DFT results

Q: What does PBEsol+DMFT give for MoSi2C3 (space group P63mc)?
A: The largest lasting moment of a d shell in the paramagnet is 0.144 μB, the largest instantaneous moment of a d shell is 1.744 μB and the mass enhancement of the quasiparticles is 1.131.

Q: What does PBEsol+DMFT give for ScIrNiIn (space group F-43m, #216)?
A: The largest lasting moment of a d shell in the paramagnet is 0.131 μB, the largest instantaneous moment of a d shell is 0.998 μB and the mass enhancement of the quasiparticles is 1.229.

Q: What does PBEsol+DMFT give for Co4Pd (space group Immm, #71)?
A: The largest lasting moment of a d shell in the paramagnet is 1.303 μB, the largest instantaneous moment of a d shell is 1.781 μB and the mass enhancement of the quasiparticles is 3.288.

Q: What does PBEsol+DMFT give for FeAlGe (space group P4/nmm)?
A: The largest lasting moment of a d shell in the paramagnet is 0.251 μB, the largest instantaneous moment of a d shell is 1.658 μB and the mass enhancement of the quasiparticles is 1.335.

Task: estimate the PBEsol+DMFT result for MgRhCu2 (space group I-4m2, #119).
Answer: largest lasting moment of a d shell in the paramagnet 0.073 μB, largest instantaneous moment of a d shell 1.008 μB and mass enhancement of the quasiparticles 1.095

Q: What does PBEsol+DMFT give for Au4InPd7 (space group P-43m, #215)?
A: The largest lasting moment of a d shell in the paramagnet is 0.041 μB, the largest instantaneous moment of a d shell is 0.656 μB and the mass enhancement of the quasiparticles is 1.052.

Q: What does PBEsol+DMFT give for ZrNi5As (space group P4/mmm) (on the lattice of ZrPd5As)?
A: The largest lasting moment of a d shell in the paramagnet is 0.092 μB, the largest instantaneous moment of a d shell is 1.040 μB and the mass enhancement of the quasiparticles is 1.537.

Task: estimate the PBEsol+DMFT result for CoPdNi4 (space group P3m1) (-1.2% uniaxial strain along [11-20]).
Answer: largest lasting moment of a d shell in the paramagnet 1.263 μB, largest instantaneous moment of a d shell 1.778 μB and mass enhancement of the quasiparticles 2.638

Task: estimate the PBEsol+DMFT result for RuAl (space group P4/mmm).
Answer: largest lasting moment of a d shell in the paramagnet 0.145 μB, largest instantaneous moment of a d shell 1.410 μB and mass enhancement of the quasiparticles 1.210

Task: estimate the PBEsol+DMFT result for IrRh2Te3S6 (space group C2/m, #12).
Answer: largest lasting moment of a d shell in the paramagnet 0.000 μB, largest instantaneous moment of a d shell 1.167 μB and mass enhancement of the quasiparticles 1.006

Task: estimate the PBEsol+DMFT result for TiW (space group Imma, #74).
Answer: largest lasting moment of a d shell in the paramagnet 0.124 μB, largest instantaneous moment of a d shell 1.609 μB and mass enhancement of the quasiparticles 1.091

Task: estimate the PBEsol+DMFT result for AlTiTa (space group P4/nmm).
Answer: largest lasting moment of a d shell in the paramagnet 0.203 μB, largest instantaneous moment of a d shell 1.629 μB and mass enhancement of the quasiparticles 1.127

Q: What does PBEsol+DMFT give for LuNbAl4 (space group F-43m, #216)?
A: The largest lasting moment of a d shell in the paramagnet is 0.060 μB, the largest instantaneous moment of a d shell is 1.753 μB and the mass enhancement of the quasiparticles is 1.089.

Q: What does PBEsol+DMFT give for Hf2Ta3VC6 (space group P3m1)?
A: The largest lasting moment of a d shell in the paramagnet is 0.200 μB, the largest instantaneous moment of a d shell is 1.765 μB and the mass enhancement of the quasiparticles is 1.086.

Q: What does PBEsol+DMFT give for W2MoS4Se2 (space group P-6m2)?
A: The largest lasting moment of a d shell in the paramagnet is 0.000 μB and the largest instantaneous moment of a d shell is 1.758 μB.

Q: What does PBEsol+DMFT give for Pd2PtSe6 (space group R-3, #148)?
A: The largest lasting moment of a d shell in the paramagnet is 0.038 μB, the largest instantaneous moment of a d shell is 0.952 μB and the mass enhancement of the quasiparticles is 1.032.

Q: What does PBEsol+DMFT give for TiNbSb (space group I4mm, #107)?
A: The largest lasting moment of a d shell in the paramagnet is 0.121 μB, the largest instantaneous moment of a d shell is 1.768 μB and the mass enhancement of the quasiparticles is 1.163.

Task: estimate the PBEsol+DMFT result for Mg2YNi2 (space group I4/mmm, #139).
Answer: largest lasting moment of a d shell in the paramagnet 0.042 μB, largest instantaneous moment of a d shell 0.931 μB and mass enhancement of the quasiparticles 1.151

Q: What does PBEsol+DMFT give for VMnSe2 (space group P-4m2, #115)?
A: The largest lasting moment of a d shell in the paramagnet is 1.779 μB, the largest instantaneous moment of a d shell is 2.635 μB and the mass enhancement of the quasiparticles is 3.912.

Q: What does PBEsol+DMFT give for Ti2Te (space group P63/mmc)?
A: The largest lasting moment of a d shell in the paramagnet is 0.150 μB, the largest instantaneous moment of a d shell is 1.671 μB and the mass enhancement of the quasiparticles is 1.230.

Task: estimate the PBEsol+DMFT result for Co5Al (space group Amm2, #38).
Answer: largest lasting moment of a d shell in the paramagnet 0.676 μB, largest instantaneous moment of a d shell 1.566 μB and mass enhancement of the quasiparticles 2.097

Q: What does PBEsol+DMFT give for HfV2In4 (space group I4/mmm, #139)?
A: The largest lasting moment of a d shell in the paramagnet is 0.634 μB, the largest instantaneous moment of a d shell is 2.125 μB and the mass enhancement of the quasiparticles is 1.538.

Q: What does PBEsol+DMFT give for CsCl-type CoSi (space group Pm-3m) (+1% uniaxial strain along [001])?
A: The largest lasting moment of a d shell in the paramagnet is 0.254 μB, the largest instantaneous moment of a d shell is 1.311 μB and the mass enhancement of the quasiparticles is 1.438.

Task: estimate the PBEsol+DMFT result for Y3Co2Ga (space group P4/mmm, #123) (-1.5% (001) biaxial strain).
Answer: largest lasting moment of a d shell in the paramagnet 0.570 μB, largest instantaneous moment of a d shell 1.524 μB and mass enhancement of the quasiparticles 2.119